Calculated properties

When Ti2FePdPt2Al2 in P-4m2, tetragonal is calculated with r²SCAN, the mean Bader basin volume (Ti) is 9.3 Å³, the mean Bader basin volume (Fe) is 15.0 Å³, the mean Bader basin volume (Pd) is 19.0 Å³, the mean Bader basin volume (Pt) is 25.0 Å³ and the mean Bader basin volume (Al) is 6.7 Å³. We ran HSE on copper manganese bromide (Cu2MnBr4) in I-42m, tetragonal and found that its sizes of the largest moments within atomic spheres (Mn) is 4.43 μB. We ran r²SCAN on intermetallic La2Ni7Al12 in P-6, hexagonal and found that its interband ε2 (0.5 eV) is 64, its interband ε2 (0.75 eV) is 53, its interband ε2 (1 eV) is 36, its interband ε2 (1.25 eV) is 25, its interband ε2 (1.5 eV) is 24 and its interband ε2 (2 eV) is 20. We ran r²SCAN on Nb4C3 in R3m and found that its electrons per atom (filled shells, Nb 4d) is 3.9, its band centre from the Fermi level (filled shells, Nb 4d) is -3.46 eV, its electrons per atom (filled shells, C 2p) is 3.2 and its band centre from the Fermi level (filled shells, C 2p) is -4.37 eV. We ran r²SCAN on niobium carbide (Nb3C2) in R-3c, rhombohedral and found that its mean Bader charge (Nb) is 1.27 e and its mean Bader charge (C) is -1.91 e. We ran r²SCAN on lanthanum hafnium platinum germanide (La2HfPt3Ge4) in P-4m2, tetragonal and found that its nearest neighbours (Pt–Ge) is 2.51 Å, its nearest neighbours (Hf–Ge) is 2.69 Å and its nearest neighbours (La–Pt) is 3.31 Å. When lanthanum gallium germanide (La4GaGe3) in Pmm2, orthorhombic is calculated with r²SCAN, the states at the Fermi level is 0.46 per eV per atom. We ran r²SCAN on Ho3CuSnS7 in P63 and found that its electron mass (in the ab plane) is 1.4 m_e and its electron mass (along c) is 0.36 m_e.